compound	symmetry	method	average QTAIM charge of Mg [e]	average QTAIM charge of Pu [e]	average QTAIM charge of Br [e]
MgPuBr6	P-31m	r2SCAN+rVV10	1.71	2.05	-0.63